Calculated properties

H-covered Si(001)-2×1, reaction GeCl4(g) + H* → GeCl3* + HCl(g) (exchange with a surface group; the two bonds swap partners) at a surface Si atom, 2.36 nm² slab cell | r²SCAN+rVV10 | Ge-Si distance at the transition state (a bond that the reaction forms) 2.91 Å | Cl-H distance at the transition state (a bond that the reaction forms) 2.04 Å | Ge-Cl distance at the transition state (a bond that the reaction breaks) 3.02 Å | Si-H distance at the transition state (a bond that the reaction breaks) 1.78 Å | lower bound on the transition state's imaginary frequency 521 cm-1